crystal & symmetry & case & functional & remark & result \\
\hline
the gas-phase silylation Nb((CH3)3CN)(N(CH3)2)3 + SiH4 → Nb((CH3)3CN)(N(CH3)2)2(SiH3) + HN(CH3)2 & - & - & transition-state theory with Eckart tunneling on PBE0-D3(BJ)//ωB97X-D3(BJ) & not checked against measurements & log10 of the high-pressure-limit rate constant (cm³ molecule⁻¹ s⁻¹) at 100 °C -26.0; log10 of the high-pressure-limit rate constant (cm³ molecule⁻¹ s⁻¹) at 200 °C -23.0; log10 of the high-pressure-limit rate constant (cm³ molecule⁻¹ s⁻¹) at 300 °C -21.1; log10 of the high-pressure-limit rate constant (cm³ molecule⁻¹ s⁻¹) at 400 °C -19.7 \\
amorphous indium-zinc oxide (1:1 In:Zn) & - & O atom (bonded to 3 In and 1 Zn at 2.04 to 2.41 Å), melt-quench model no. 4, without defects & r2SCAN with semicore states & such values missed their lab check; a learned potential made the glass & ¹⁷O quadrupole coupling constant (C_Q) -1.43 MHz \\
gaseous Mo(PhEt)(CO)2⁺ & - & doublet, cation of: dicarbonyl(ethylbenzene)molybdenum & ωB97X-D3(BJ) & - & zero-point vibrational energy 4.818 eV \\
bare AlN(10-10) & - & C atom (bonded to 3 H and N; one of 4 alike) of intact adsorbed SiMe2(NMe2)2, coverage 1.08 per nm² & PBEsol ΔSCF on r2SCAN+rVV10 geometries & not checked against measurements; at best metastable, as a reacted form is lower & C 1s photoemission peak shift on the binding-energy scale, taking C coordinated to 3 H and one N in vapor-phase SiMe2(NMe2)2 as zero 0.41 eV \\
pristine Cu(111) & - & reaction Ru(EtCp)2 → Ru(EtCp)* + EtCp* (Ru(EtCp)2 = bis(ethylcyclopentadienyl)ruthenium), 0.88 nm² slab cell, gas phase at 10 Pa & transition-state theory on rev-vdW-DF2//r2SCAN+rVV10 & this method missed its lab check on sticking probabilities; from a constrained structure, not a true saddle; with estimated vibrations & common logarithm of the forward reaction rate coefficient (per second, from the adsorbed state) at 250 °C 4.0 \\
a free-standing (100) film of 6 cation layers cut from monoclinic (P21/c) HfO2 & - & at -1.5% biaxial strain, bare & r2SCAN+rVV10 & not checked against measurements & mean cation q_Bader (cation layer 1 from the surface, two-face average) 2.57 e; mean cation q_Bader (cation layer 2 from the surface, two-face average) 2.64 e; mean cation q_Bader (cation layer 3 from the surface, two-face average) 2.65 e \\
Zn(C2H5)2 adsorbed on the Ir (111) facet & - & - & r2SCAN+rVV10//rev-vdW-DF2 & the same calculation in rev-vdW-DF2 missed its lab check on binding energies; some starts fell apart, so it may be short-lived & harmonic Gibbs free energy of adsorption at 10 Pa and 200 °C -1.12 eV; harmonic Gibbs free energy of adsorption at 10 Pa and 300 °C -0.83 eV; harmonic Gibbs free energy of adsorption at 10 Pa and 400 °C -0.54 eV \\
SnS2 monolayer on a polar single-layer CuInP2Se6 substrate & - & commensurate √3×√3/1×1 stack, 30° relative rotation, matching strain applied to the polar layer, its dipole moment directed away from SnS2, which faces its copper-free side & rev-vdW-DF2 & not checked against measurements & E_VBM − E_vac (top side) -6.000 eV; E_CBM − E_vac (top side) -5.409 eV \\
bare β-Ga2O3(010) & - & C atom (in C3H9Si; bonded to 3 H and Si; one of 3 alike) of the adsorbed product of the step SiMe3(NMe2) → SiMe3* + NMe2*, coverage 0.73 per nm² & r2SCAN+rVV10 & the surface is metastable, as it has a lower form; the product may have lower forms & shortest C-H bond distance 1.09 angstrom; max. C-H bond distance 1.10 angstrom; C–Si bond length 1.87 angstrom; Δz above the uppermost heavy atom of the adsorbate-free surface 2.0 angstrom \\
the 180° domain wall on (21-30) in wurtzite SiC & - & an IDB* with a kink every 2½ cells, whose step moves those kinks & r2SCAN+rVV10 & not checked against measurements; small changes of the gap are unreliable & calculated band-gap energy (of a single domain, on the supercell's k-mesh) 2.66 eV; calculated band-gap energy (with the walls, on the supercell's k-mesh) 2.73 eV; valence band maximum referenced to the monodomain VBM 0.02 eV; conduction band edge energy referenced to the single-domain conduction band edge 0.08 eV \\
HfZrO4 & Pc & Ga_Hf, spin state with total moment 1 μB for defect charge -2 and 0 μB for defect charge -3 & HISS & one charge is never the lowest (negative U); the same atoms are lower as another defect; such values missed their lab check & vertical defect-to-conduction-band transition energy, initial charge -3 2.11 eV \\
the aqueous cleavage of the Si-N bond of Si(NH2)3-NHSiH3 (a cluster model of silicon nitride) by H2F3⁻ & - & 3 further explicit waters, etchant at 1 mol/L, associative path & ωB97M-V/SMD//B3LYP-D4 & this method missed its lab check & relative electronic energy of the pre-reactive complex (separated reactants set to zero) -72.2 kJ mol⁻¹; electronic energy of TS1 (Si–F bond formation) relative to the isolated reactants -61.8 kJ mol⁻¹; electronic energy ΔE of the first intermediate (an adduct) with the separated reactants as zero -122.7 kJ mol⁻¹; ΔE(TS2, 2 H transfers) relative to separated reactants -88.7 kJ mol⁻¹; E_elec rel. to isolated reactants (2nd intermediate, adduct) -127.3 kJ mol⁻¹; ΔEel of the Si–N bond-breaking transition state TS3 vs. separated reactants -85.0 kJ mol⁻¹ \\
low-density a-InGaZnO4 model with ρ = 5.24 g·cm⁻³ & - & In atom (neighbours O at 2.05, 2.05, 2.06, 2.21 and 2.30 Å; nearest metal Zn at 3.12 Å; 2.61 Å from the defect) at interstitial H (charge +1; as a hydroxyl; nearest metals In at 2.6 Å, In at 2.7 Å, In at 2.7 Å, Zn at 2.7 Å and Zn at 3.6 Å) & r2SCAN ΔSCF & not checked against measurements; a learned potential made the glass; without the cell's charged background, about 0.2 eV higher per unit of positive charge & ΔBE(In 3d) relative to the In mean in the defect-free film 0.10 eV \\
gaseous AgCl(N2) & - & name: chloro(dinitrogen)silver & B2GP-PLYP-D3(BJ)//ωB97X-D3(BJ) & not checked against measurements & vertical ionization energy 9.78 eV; ionization energy (adiabatic) 9.72 eV; adiabatic electron affinity (anion is a weakly bound complex of fragments) 1.02 eV; anion vertical detachment energy (anion consists of loosely bound fragments) 1.69 eV \\
the gas-phase dissociation SiCl3I → SiCl2I + Cl & - & - & r2SCAN-D4//ωB97X-D3(BJ) & not checked against measurements & BDE(0 K) 4.40 eV \\
amorphous indium-gallium oxide (3:1 In:Ga) & - & H atom (neighbours In at 1.77 Å (which has 5 O), In at 2.18 Å (5 O); nearest O at 2.21 and 2.58 Å) at interstitial H (charge -1; as H on metal; nearest metals In at 1.8 Å, In at 2.2 Å, In at 2.5 Å, In at 3.0 Å and In at 3.1 Å) & r2SCAN meta-GGA & such values missed their lab check, which had only other elements; a learned potential made the glass; usually not the lowest form at this charge & ²H C_Q 0.045 MHz; asymmetry ηQ of the quadrupole coupling tensor 0.29 \\
amorphous SiO2 with 4.1 OH per nm² & - & C atom (in a molecule with no bond to the surface; bonded to 3 H and O) of intact adsorbed Hf(MeCp)2Me(OMe), coverage 0.69 per nm² & r2SCAN ΔSCF on r2SCAN+rVV10 geometries & not checked against measurements; one small patch, and a learned potential made the glass; the surface is metastable, as it has a lower form & core-level C 1s binding-energy shift (relative to C bonded to 3 H and O in gaseous Hf(MeCp)2Me(OMe)) 0.12 eV; initial-state part of the C 1s shift (relative to C bonded to 3 H and O in gaseous Hf(MeCp)2Me(OMe)) 0.71 eV; final-state (screening) part of the C 1s shift (relative to C bonded to 3 H and O in gaseous Hf(MeCp)2Me(OMe)) -0.59 eV \\
transition state for the gas-phase ligand-exchange reaction NbF5 + Al(CH3)3 → Nb(CH3)F4 + Al(CH3)2F & - & step 2 of the 2-step singlet mechanism & ωB97X-D3(BJ) & - & distance between the Nb and F atoms whose bond is broken in the reaction 2.26 angstrom; Mayer bond order of the Nb–F bond broken in the reaction 0.25; distance between the Al and C atoms whose bond is broken in the reaction 2.96 angstrom; Mayer bond order of the Al–C bond broken in the reaction 0.06; niobium–carbon distance for the bond that the reaction forms 2.18 angstrom; Mayer bond index of the Nb-C bond that the reaction creates 1.07 \\
a 6-atom Pt cluster on a free monolayer of MoS2, with one top S in 16 missing & - & lowest form found, unreacted with the surface & rev-vdW-DF2 & the same calculation in r2SCAN+rVV10 missed its lab check; the program warned about an electronic state & cluster binding energy per atom with respect to atoms in vacuum (> 0 if bound) 4.58 eV \\
Si(100)(2×1) saturated with one OH/H pair per dimer (all OH on one side of the row) & - & reaction O-H* + MoO2Cl2 → O-MoO2Cl* + HCl at a full inhibitor layer of (dimethylamino)trimethylsilane (bound by SiMe3(NMe2) + H* → SiC3H9* + C2H7N; 3.4 per nm²), less one molecule per cell,, 1.18 nm² slab cell, gas phase at 10 Pa & transition-state theory on r2SCAN+rVV10 & not checked against measurements; an unconfirmed saddle; with estimated vibrations & common logarithm of the net per-site reaction rate in s⁻¹ at 250 °C, competition from other reactions ignored -1.5; common logarithm of the net per-site reaction rate in s⁻¹ at 400 °C, competition from other reactions ignored -1.4; common logarithm of the net per-site reaction rate in s⁻¹ at 550 °C, competition from other reactions ignored -1.3 \\
Langmuir–Hinshelwood step acac(a) + H2O(a) → Hacac(a) + OH(a) over Rh(111) & - & Hacac: acetylacetone (enol), acac: acetylacetonate & rev-vdW-DF2 & the saddle is mainly another motion than the bond's breaking & transition-state O–H bond length for the bond being broken 1.45 angstrom; forming O-H bond distance at the TS 1.05 angstrom; magnitude of the imaginary vibrational wavenumber at the saddle point, slab kept rigid 74 cm⁻¹; net charge on the adsorbate at the saddle point (Bader partitioning) -0.81 e; zero-point energy correction to the forward activation energy 0.00 eV \\
Nb at the Cu/β-Si3N4 coincidence phase boundary, (111) plane of Cu against (0001) plane of β-Si3N4 & - & areal solute density 1/0.50 nm⁻², commensurate 9:1 surface cells, θ = 0°, ε(Si3N4) = -0.3%, -0.3% & r2SCAN meta-GGA & not checked against measurements; an idealized interface, with no sites tried inside the Si3N4; the conductor would break within itself first; the fracture surfaces are metastable & free-surface segregation energy in copper, solute on the Cu fracture surface, referenced to a bulk substitutional site (negative if bound) -0.04 eV \\
an isolated pair of neutral Cr and Hf atoms & - & lowest electronic state found, classical scattering by the repulsive part of the potential, by centre-of-mass energy & scalar-relativistic PBE0 & not checked against measurements & σm at 100 eV 3.83 Å²; σm at 300 eV 2.52 Å²; σm at 1000 eV 1.48 Å²; σm at 3000 eV 0.807 Å² \\
Nb & Im-3m & self-supporting film (orientation (110), thickness 2.35 nm), 10-layer slab & RPBE on rescaled r2SCAN geometries & this method missed its lab check on elements' work functions & work function 4.36 eV \\
the aqueous cleavage of the Si-Si bond of Si(OH)3-SiH3 (a cluster model of silicon) by NH3 & - & 3 further explicit waters, etchant at 1 mol/L, associative path & ωB97M-V/C-PCM//B3LYP-D4 & this method missed its lab check & complexation free energy at 25 °C (reactant complex minus separated reactants) 7.6 kJ mol⁻¹; ΔG‡(TS1) vs. separated reactants (Si–N formation, 25 °C) 50.3 kJ mol⁻¹; ΔG of the first intermediate (adduct) vs. separated reactants at 25 °C 47.1 kJ mol⁻¹; G(TS2) − G(separated reactants) for the Si–Si bond-breaking step at 25 °C 96.7 kJ mol⁻¹; ΔG(separated reactants → Int2) at 25 °C, with the bond cleaved and a new substituent on the central atom 79.5 kJ mol⁻¹; relative Gibbs energy of the third transition state (hydrogen transfer, 25 °C, separated reactants = 0) 83.7 kJ mol⁻¹ \\
complexation reaction [In(H2O)6]³⁺ + C3H2O4²⁻ = [In(C3H2O4)(H2O)4]⁺ + 2 H2O in water & - & ligand, in any protonation state: malonate & ωB97M-V/C-PCM//B3LYP-D4 with no outer waters & the same calculation in ωB97M-V/SMD missed its lab check & log stability constant (log₁₀ K) at 25 °C 33.4 \\
[V(H2O)6]²⁺(aq) & - & octahedral, spin multiplicity 4 & ωB97M-V/SMD//B3LYP-D4 with 12 explicit outer waters & - & mean net charge of the outer water shell from IAO population analysis 0.56 e \\
6-atom Au cluster on the Mo(110) surface & - & most stable structure located, not reacted with the substrate & DFT (PBEsol) & the same calculation in r2SCAN+rVV10 missed its lab check & Eb = [n E_adatom/slab − E_cluster/slab − (n − 1) E_slab]/n 0.13 eV; dissociation energy for loss of one atom as an isolated adatom 0.23 eV; energy per atom relative to the bulk metal -0.47 eV; cluster binding energy per atom with respect to atoms in vacuum (> 0 if bound) 4.21 eV; energy required to break up into separate 3- and 3-atom clusters on the surface 0.32 eV \\
non-crystalline Y2Si2O7 & - & reaction Y-O + HF → Y-F + H-O of one molecule with one Y-O bond, at one 2.44 Å bond picked as typical, with the attacked Y bonded to 7 O, and the leaving O to 1 Si and 2 Y at angles of 102° and 136° to the bond, before the molecule comes & r2SCAN+rVV10 & a learned potential made the glass & Bader effective charge of the Y being attacked 2.30 e; net Bader charge on the departing O -1.56 e \\
TaNiAs & Pnma & r2SCAN structure, axes b < a < c & LAK + Boltzmann transport with a constant mean free path & not checked against measurements & three-axis-averaged transverse orbital Δρ/ρ(0) at Bℓ = 100 T nm (ℓ the mean free path) 8.2 %; three-axis-averaged transverse orbital Δρ/ρ(0) at Bℓ = 1000 T nm (ℓ the mean free path) 210 %; ordinary (orbital) longitudinal magnetoresistance averaged over three axes at a field–mean-free-path product of 100 T nm 4.1 %; ordinary (orbital) longitudinal magnetoresistance averaged over three axes at a field–mean-free-path product of 1000 T nm 50 % \\
vapor-phase elimination of atomic F from CHF2CHF to give CHF2CH & - & parent molecule: 1,2,2-trifluoroethyl radical & PBE0-D3(BJ)//ωB97X-D3(BJ) & not checked against measurements & BDE(0 K) 5.15 eV \\
(55-4)/(-1-18) asymmetric tilt interface between two fcc Al grains in the Σ3 misorientation about [1-10] & - & - & LAK + Landauer transport & the same calculation in r2SCAN missed its lab check & specific resistance (resistance × area) 0.240 fΩ m²; mean electron reflectance with the (55-4) grain as the incident side 23.4 %; mean electron reflectance with the (-1-18) grain as the incident side 26.8 %; Landauer conductance per unit cross-sectional area 1.048 ×10¹⁵ S/m² \\